Simulation summary

[LDA] Pb₂Y₂ZnW₂O₁₂ in R3̄, #148, under biaxial strain of +1% in the (0001) plane: calculated bandgap = 2.45 eV
[PBEsol+DMFT] Mo₂IrCo₅ in Amm2, #38, [010]–[100] shear strain: +2.25%: calculated bandgap = 0.00 eV